According to r2SCAN, AgMg2La3 [Cmmm, orthorhombic] has an E_form of -0.16 eV/atom.
According to r2SCAN, Cd4MgO5 [I4/mmm, tetragonal] has an E_form of -1.54 eV/atom.
At the r2SCAN level, Ta3LaO9 [C2/m, monoclinic] shows an E_form of -3.30 eV/atom.
According to r2SCAN, Co2Fe7Hf3 [R-3m, rhombohedral] has an E_form of -0.17 eV/atom.
According to r2SCAN, Ga2PdCa5 [I4/mcm, tetragonal] has an E_form of -0.44 eV/atom.
At the r2SCAN level, NiFe2Ge2 [Pmma, orthorhombic] shows an E_form of -0.04 eV/atom.
According to r2SCAN, Y5SiSe4 [I4/m] has an E_form of -1.88 eV/atom.
According to r2SCAN, FeIr5 [Cmmm] has an E_form of -0.06 eV/atom.